monoclinic MnPd8As2 [Cm] by r2SCAN meta-GGA → occupation n_3d per Mn atom 5.4, manganese 3d band centre (filled states only, Fermi level at zero) -3.13 eV, occupation n_4d per Pd atom 9.3, palladium 4d band centre (filled states only, Fermi level at zero) -2.88 eV, occupation n_4s per As atom 1.6, arsenic 4s band centre (filled states only, Fermi level at zero) -12.06 eV
monoclinic Cs2Rb3IO6 [C2/m] by r2SCAN meta-GGA → occupation n_5p per Cs atom 5.9, centre of gravity of the occupied Cs 5p states with respect to the top of the valence band -8.02 eV, occupation n_4p per Rb atom 6.0, centre of gravity of the occupied Rb 4p states with respect to the top of the valence band -10.13 eV, occupation n_5p per I atom 1.5, centre of gravity of the occupied I 5p states with respect to the top of the valence band -5.28 eV
Ba4PbBr10 [Immm] by r2SCAN+rVV10 → occupation n_5p per Ba atom 6.0, centre of gravity of the occupied Ba 5p states with respect to the top of the valence band -11.17 eV, occupation n_6s per Pb atom 2.0, centre of gravity of the occupied Pb 6s states with respect to the top of the valence band -6.32 eV, occupation n_6p per Pb atom 1.3, occupation n_4p per Br atom 5.7
rhombohedral Rb3Y3PuS8 [R-3m] by r2SCAN+rVV10 → occupation n_4p per Rb atom 6.0, centre of gravity of the occupied Rb 4p states with respect to the top of the valence band -10.33 eV, occupation n_4d per Y atom 1.7, occupation n_6d per Pu atom 2.4, occupation n_5f per Pu atom 5.0, centre of gravity of the occupied Pu 5f states with respect to the top of the valence band -1.17 eV
triclinic C8H14N4O [P-1] by r2SCAN+rVV10 → occupation n_2p per C atom 2.7, centre of gravity of the occupied C 2p states with respect to the top of the valence band -5.65 eV, occupation n_1s per H atom 0.6, centre of gravity of the occupied H 1s states with respect to the top of the valence band -5.67 eV, occupation n_2p per O atom 4.7, centre of gravity of the occupied O 2p states with respect to the top of the valence band -4.02 eV
monoclinic Sr3Ca2Pd2 [C2/m] by r2SCAN meta-GGA → occupation n_4d per Pd atom 9.7, palladium 4d band centre (filled states only, Fermi level at zero) -2.86 eV
trigonal RbNaOsF6 [P312] by r2SCAN meta-GGA → occupation n_4p per Rb atom 6.0, centre of gravity of the occupied Rb 4p states with respect to the top of the valence band -10.45 eV, occupation n_5d per Os atom 5.4, centre of gravity of the occupied Os 5d states with respect to the top of the valence band -4.03 eV, occupation n_2p per F atom 5.6, centre of gravity of the occupied F 2p states with respect to the top of the valence band -5.67 eV
monoclinic Ba6Au2AsI3 [C2/m] by r2SCAN+rVV10 → occupation n_5p per Ba atom 6.0, centre of gravity of the occupied Ba 5p states with respect to the top of the valence band -14.42 eV, occupation n_5d per Au atom 9.8, centre of gravity of the occupied Au 5d states with respect to the top of the valence band -4.65 eV, occupation n_4s per As atom 1.8, centre of gravity of the occupied As 4s states with respect to the top of the valence band -9.78 eV
hexagonal Tm2Co12P7 [P-6] by r2SCAN meta-GGA → occupation n_5d per Tm atom 2.5, occupation n_3d per Co atom 7.9, cobalt 3d band centre (filled states only, Fermi level at zero) -2.27 eV, occupation n_3p per P atom 3.7, phosphorus 3p band centre (filled states only, Fermi level at zero) -5.54 eV
C8H17B10NO [P21] by r2SCAN+rVV10 → occupation n_2p per O atom 4.8, centre of gravity of the occupied O 2p states with respect to the top of the valence band -2.76 eV, occupation n_2p per N atom 3.6, centre of gravity of the occupied N 2p states with respect to the top of the valence band -3.31 eV
tetragonal Er2Mn3Si5 [P4/mnc] by r2SCAN meta-GGA → occupation n_5d per Er atom 2.5, erbium 5d band centre (filled states only, Fermi level at zero) -3.21 eV, occupation n_3d per Mn atom 5.9, manganese 3d band centre (filled states only, Fermi level at zero) -2.39 eV, occupation n_3p per Si atom 2.9, silicon 3p band centre (filled states only, Fermi level at zero) -4.04 eV
monoclinic Nb6Ru2Al [C2/m] by r2SCAN meta-GGA → occupation n_4d per Nb atom 4.2, niobium 4d band centre (filled states only, Fermi level at zero) -2.14 eV, occupation n_4d per Ru atom 7.3, ruthenium 4d band centre (filled states only, Fermi level at zero) -2.70 eV, occupation n_3p per Al atom 2.2, aluminum 3p band centre (filled states only, Fermi level at zero) -2.99 eV